[DFT-LDA] 6-layer WS2 in the AbA–BcB–CaC–AbA–CaC–AbA stacking order (bottom to top), anion positions in capital letters, lowest atomic plane first (remark: not checked against measurements): lattice constant (fixed at the lone layer's) = 3.131 Å, electrostatic potential step (vacuum above minus below) = -238.8 mV, out-of-plane 2D polarization (positive upward) = -2.114 pC/m
[HSE06 hybrid DFT] SiO2 on the (0001) and (000-1) surfaces of 4H-SiC, O atom (bonded to 2 Si at 1.62 to 1.65 Å with an angle of 122°; 2.3 Å from the defect's centre; 3.0 Å into the amorphous SiO2 from the interface at the Si face (0001) of 4H-SiC) at a Si dangling bond (backed by three O) with added Cl (charge 0; 5.0 Å into the amorphous SiO2 from the interface at the Si face (0001) of 4H-SiC) in a stack (remark: one small model of the interface): intrinsic-atomic-orbital (IAO) charge of O (ground state) = -0.91 e